First-principles data

Formula  Symmetry  Case  Theory  Remark  Result
indium gallium zinc oxide (InGaZnO$_{4}$)  P2/m, monoclinic  hafnium substitutional on indium adjacent to a gallium vacancy defect, with its cations ordered, on the In site with 6 O neighbours at a mean 2.19 Å, net spin 1 μB at charge +1 and 2 μB at charge 0, in a metastable form at charge +1  DD-r2SCAN  may be a broken-symmetry spin state; one charge is never the lowest (negative U); such values missed their lab check  vertical emission energy if radiative (electron capture at charge +1) 1.80 eV; vertical photoionization energy (electron release from charge 0) 4.04 eV; vertical photoionization energy (hole release from charge +1) 2.29 eV
rutile SnO2  P42/mnm  In on Sn's site, net spin 1 μB at charge 0 and 0 μB at charge -1  HISS  such values missed their lab check  vertical emission energy if radiative (electron capture at charge 0) 1.42 eV; vertical photoionization energy (hole release from charge 0) 2.63 eV
α-Al2O3  R-3c  Zr on Al's site, net spin 1 μB at charge 0 and 2 μB at charge -1  DD-r2SCAN  such values missed their lab check  vertical emission energy if radiative (electron capture at charge 0) 0.52 eV; vertical photoionization energy (electron release from charge -1) 2.91 eV; vertical emission energy if radiative (hole capture at charge -1) 7.24 eV; vertical photoionization energy (hole release from charge 0) 9.63 eV
cubic Y2O3  Ia-3  Mn on Y's site, on the Y site with 6 O neighbours at a mean 2.28 Å, net spin 3 μB at charge +1 and 4 μB at charge 0  HISS  the host also self-traps holes; such values missed their lab check  vertical emission energy if radiative (hole capture at charge 0) 0.56 eV; vertical photoionization energy (hole release from charge +1) 3.91 eV
beta-Si3N4  P63/m  C on Si's site next to C on Si's site, net spin 0 μB at charge -2 and 1 μB at charge -3, in a metastable form at charge -2  HISS  it has rearranged away from the named sites; one charge is never the lowest (negative U); such values missed their lab check  vertical emission energy if radiative (electron capture at charge -2) 0.48 eV; vertical photoionization energy (electron release from charge -3) 4.42 eV; vertical emission energy if radiative (hole capture at charge -3) 2.21 eV; vertical photoionization energy (hole release from charge -2) 6.15 eV
diamond cubic Si  Fd-3m  Bi on Si's site next to Te on Si's site, net spin 0 μB at charge +3 and 1 μB at charge +2  DFT-HSE06  one charge is never the lowest (negative U); the pair isn't bound at some charges; such energies were too low in their lab check  vertical emission energy if radiative (electron capture at charge +3) 0.87 eV; vertical photoionization energy (hole release from charge +3) 0.27 eV
monoclinic Ga$_{2}$O$_{3}$  -  selenium substitutional on oxygen, on the O site with 4 Ga neighbours at a mean 2.01 Å, net spin 0 μB at charge +4 and 1 μB at charge +3, in a metastable form at charge +3  DFT-HSE06  it has rearranged away from the named sites; one charge is never the lowest (negative U); an unsure charge correction; the host also self-traps holes; such energies were too low in their lab check  vertical emission energy if radiative (hole capture at charge +3) 0.25 eV
monoclinic HfO2  P21/c  Lu on Hf's site next to Lu on Hf's site, net spin 1 μB at charge -1 and 0 μB at charge -2, in a metastable form at charge -2  HISS  one charge is never the lowest (negative U); the pair isn't bound at some charges; such values missed their lab check  vertical emission energy if radiative (electron capture at charge -1) 3.65 eV; vertical photoionization energy (electron release from charge -2) 6.39 eV
c-BN  -  copper substitutional on boron, net spin 1 μB at charge -1 and 0 μB at charge -2  DFT-HSE06  such energies were too low in their lab check  vertical emission energy if radiative (electron capture at charge -1) 1.59 eV; vertical photoionization energy (electron release from charge -2) 2.47 eV; vertical emission energy if radiative (hole capture at charge -2) 3.32 eV; vertical photoionization energy (hole release from charge -1) 4.20 eV
cubic BAs  -  chromium substitutional on boron, net spin 2 μB at charge +1 and 3 μB at charge 0  HISS  may be a broken-symmetry spin state; such values missed their lab check  vertical emission energy if radiative (electron capture at charge +1) 1.64 eV; vertical photoionization energy (electron release from charge 0) 2.03 eV; vertical emission energy if radiative (hole capture at charge 0) 0.12 eV; vertical photoionization energy (hole release from charge +1) 0.51 eV
rhombohedral LaAlO3  R-3c  vanadium (V, which isn't a vacancy) on Al's site, net spin 0 μB at charge +2 and 1 μB at charge +1  DD-r2SCAN  such values missed their lab check  vertical emission energy if radiative (electron capture at charge +2) 3.44 eV; vertical photoionization energy (electron release from charge +1) 5.37 eV; vertical emission energy if radiative (hole capture at charge +1) 0.88 eV; vertical photoionization energy (hole release from charge +2) 2.81 eV
monoclinic ZrO2  P21/c  Se on O's site, on the O site with 3 Zr neighbours at a mean 2.09 Å, net spin 0 μB at charge +2 and 1 μB at charge +1, in a metastable form at charge +2  DD-r2SCAN  it has rearranged away from the named sites; one charge is never the lowest (negative U); such values missed their lab check  vertical emission energy if radiative (electron capture at charge +2) 1.02 eV; vertical photoionization energy (electron release from charge +1) 5.08 eV
hafnium zirconium oxide (HfZrO$_{4}$)  Pc, monoclinic  oxygen–zirconium divacancy, on the O site with 1 Hf + 2 Zr neighbours at a mean 2.11 Å, net spin 0 μB at charge 0 and 1 μB at charge -1  DD-r2SCAN  one charge is never the lowest (negative U); such values missed their lab check  vertical emission energy if radiative (electron capture at charge 0) 0.50 eV
wurtzite GaN  P6$_{3}$mc, hexagonal  germanium substitutional on gallium adjacent to a manganese substitutional on gallium, net spin 3 μB at charge +2 and 4 μB at charge +1  DFT-HSE06  the pair isn't bound at some charges; such energies were too low in their lab check  vertical emission energy if radiative (electron capture at charge +2) 2.05 eV; vertical photoionization energy (hole release from charge +2) 1.16 eV
4H-SiC  -  beryllium substitutional on silicon adjacent to a chlorine substitutional on carbon, on the hexagonal site of C and the quasi-cubic site of Si, net spin 0 μB at charge +1 and 1 μB at charge 0, in a metastable form at charge +1  DFT-r2SCAN  depends on the cell's size; such energies were too low in their lab check  vertical emission energy if radiative (electron capture at charge +1) 0.09 eV; vertical photoionization energy (electron release from charge 0) 1.23 eV; vertical emission energy if radiative (hole capture at charge 0) 1.38 eV; vertical photoionization energy (hole release from charge +1) 2.52 eV
zinc-blende GaP  -  gallium interstitial, net spin 1 μB at charge 0 and 0 μB at charge -1  HISS  one charge is never the lowest (negative U); such values missed their lab check  vertical emission energy if radiative (electron capture at charge 0) 0.27 eV; vertical photoionization energy (electron release from charge -1) 0.88 eV; vertical emission energy if radiative (hole capture at charge -1) 1.66 eV; vertical photoionization energy (hole release from charge 0) 2.27 eV
zinc-blende GaAs  -  tantalum interstitial, net spin 3 μB at charge +2 and 2 μB at charge +1  HISS  such values missed their lab check  vertical emission energy if radiative (electron capture at charge +2) 0.41 eV; vertical photoionization energy (electron release from charge +1) 0.84 eV; vertical emission energy if radiative (hole capture at charge +1) 0.87 eV; vertical photoionization energy (hole release from charge +2) 1.31 eV
hexagonal La2O3  P-3m1  C on O's site, net spin 0 μB at charge +4 and 1 μB at charge +3, in a metastable form at charge +4  HISS  one charge is never the lowest (negative U); the host also self-traps holes; such values missed their lab check  vertical emission energy if radiative (hole capture at charge +3) 1.77 eV; vertical photoionization energy (hole release from charge +4) 4.56 eV
zinc-blende InP  -  tantalum substitutional on indium, net spin 0 μB at charge +2 and 1 μB at charge +1  DD-r2SCAN  such values missed their lab check  vertical emission energy if radiative (electron capture at charge +2) 0.76 eV; vertical photoionization energy (electron release from charge +1) 1.05 eV; vertical emission energy if radiative (hole capture at charge +1) 0.43 eV; vertical photoionization energy (hole release from charge +2) 0.72 eV
rutile GeO2  P42/mnm  vacancy of O, net spin 1 μB at charge +1 and 0 μB at charge 0  DFT-HSE06  one charge is never the lowest (negative U); such energies were too low in their lab check  vertical emission energy if radiative (electron capture at charge +1) 0.07 eV; vertical photoionization energy (electron release from charge 0) 2.66 eV; vertical emission energy if radiative (hole capture at charge 0) 1.11 eV; vertical photoionization energy (hole release from charge +1) 3.70 eV
wurtzite AlN  P63mc  Ca on Al's site next to a vacancy of Al, net spin 1 μB at charge -1 and 2 μB at charge -2, in a metastable form at charge -2  HISS  the pair isn't bound at some charges; such values missed their lab check  vertical emission energy if radiative (electron capture at charge -1) 0.57 eV; vertical photoionization energy (electron release from charge -2) 3.24 eV; vertical emission energy if radiative (hole capture at charge -2) 3.38 eV; vertical photoionization energy (hole release from charge -1) 6.05 eV
zinc-blende CdTe  F-43m  Zr on Cd's site, net spin 0 μB at charge +2 and 1 μB at charge +1  DFT-r2SCAN  such energies were too low in their lab check  vertical emission energy if radiative (electron capture at charge +2) 0.24 eV; vertical photoionization energy (electron release from charge +1) 0.66 eV; vertical emission energy if radiative (hole capture at charge +1) 0.51 eV; vertical photoionization energy (hole release from charge +2) 0.93 eV
molybdenite (MoS$_{2}$)  P6$_{3}$/mmc, hexagonal  rhenium substitutional on molybdenum, net spin 0 μB at charge +1 and 1 μB at charge 0  HISS  such values missed their lab check  vertical emission energy if radiative (electron capture at charge +1) 0.23 eV; vertical photoionization energy (electron release from charge 0) 0.69 eV; vertical emission energy if radiative (hole capture at charge 0) 0.63 eV; vertical photoionization energy (hole release from charge +1) 1.09 eV
tetragonal SrTiO3  I4/mcm  Os on Ti's site, net spin 1 μB at charge +3 and 2 μB at charge +2  DFT-r2SCAN  depends on the cell's size; may include a distortion of the host itself; such energies were too low in their lab check  vertical emission energy if radiative (electron capture at charge +3) 0.90 eV; vertical photoionization energy (hole release from charge +3) 1.40 eV
B1 MgO  -  zirconium substitutional on magnesium, net spin 0 μB at charge +2 and 1 μB at charge +1  DFT-HSE06  such energies were too low in their lab check  vertical emission energy if radiative (electron capture at charge +2) 0.34 eV; vertical photoionization energy (electron release from charge +1) 2.90 eV; vertical emission energy if radiative (hole capture at charge +1) 3.64 eV; vertical photoionization energy (hole release from charge +2) 6.20 eV
alpha-quartz SiO$_{2}$  P3$_{2}$21, trigonal  carbon substitutional on silicon adjacent to a fluorine substitutional on oxygen, net spin 0 μB at charge +1 and 1 μB at charge 0, in a metastable form at charge +1  DFT-r2SCAN  it has rearranged away from the named sites; such energies were too low in their lab check  vertical emission energy if radiative (electron capture at charge +1) 0.60 eV; vertical photoionization energy (electron release from charge 0) 5.08 eV; vertical emission energy if radiative (hole capture at charge 0) 1.53 eV; vertical photoionization energy (hole release from charge +1) 6.01 eV